Simulation summary

* V2Al3 [C2/m]: r2SCAN formation energy relative to the convex hull 68 meV/atom
* CeHTe [P63/mmc]: r2SCAN formation energy relative to the convex hull 16 meV/atom
* Zn2V3O8 [P1]: r2SCAN+U formation energy relative to the convex hull 30 meV/atom
* ordered In0.875Al0.125 [Fm-3m]: r2SCAN formation energy relative to the convex hull 89 meV/atom
* Ti5Mn4Pt [P4/mmm]: r2SCAN formation energy relative to the convex hull 31 meV/atom
* In7Sn [Fm-3m]: r2SCAN formation energy relative to the convex hull 46 meV/atom
* Tb2Tl [Pmmn]: r2SCAN formation energy relative to the convex hull 15 meV/atom
* La4SnSb [C2/c]: r2SCAN formation energy relative to the convex hull 108 meV/atom, crystal binding energy relative to isolated atoms 4.39 eV/atom, DOS(EF) 0.64 per eV per atom, bare electronic specific heat coefficient γ 9.00 mJ/(mol K²), density 6.58 g cm⁻³
* In6Sn2Bi [C2/c]: r2SCAN formation energy relative to the convex hull 77 meV/atom
* V3GaAl [C2/m]: r2SCAN formation energy relative to the convex hull 53 meV/atom
* MgIrGa [P-6m2]: r2SCAN formation energy relative to the convex hull 49 meV/atom
* GdYb3V4O16 [C222]: r2SCAN formation energy relative to the convex hull 2 meV/atom
* Sr2CuSi [Amm2]: r2SCAN formation energy relative to the convex hull 54 meV/atom, crystal binding energy relative to isolated atoms 3.34 eV/atom, DOS(EF) 0.45 per eV per atom, bare electronic specific heat coefficient γ 4.24 mJ/(mol K²), density 3.93 g cm⁻³
* CsV2MoO8 [P-1]: r2SCAN+U formation energy relative to the convex hull 19 meV/atom
* Na4PaNp3N8 [R-3m]: r2SCAN formation energy relative to the convex hull 28 meV/atom
* Na3UNp2N6 [C2/m]: r2SCAN formation energy relative to the convex hull 22 meV/atom
* CrV2O6 [P-1]: r2SCAN+U formation energy relative to the convex hull 49 meV/atom, density 3.68 g cm⁻³
* Ba3CdPu2O9 [P-3m1]: r2SCAN formation energy relative to the convex hull 12 meV/atom
* In5Ga4Sn [Cm]: r2SCAN formation energy relative to the convex hull 91 meV/atom
* LiAgCoF6 [C2/c]: r2SCAN+U formation energy relative to the convex hull 18 meV/atom, density 4.47 g cm⁻³
* AgIn6Ga2 [C2/m]: r2SCAN formation energy relative to the convex hull 83 meV/atom
* Ba5Sb2P [Pnma]: r2SCAN+rVV10 formation energy relative to the convex hull 0.0 meV/atom, crystal binding energy relative to isolated atoms 3.79 eV/atom, density 5.01 g cm⁻³, formation energy with SOC -1.259 eV/atom
* In14SnBi [P4/mmm]: r2SCAN formation energy relative to the convex hull 54 meV/atom
* Ba6Sn2N [P21/c]: r2SCAN formation energy relative to the convex hull 0.0 meV/atom, crystal binding energy relative to isolated atoms 3.35 eV/atom, formation energy with SOC -0.737 eV/atom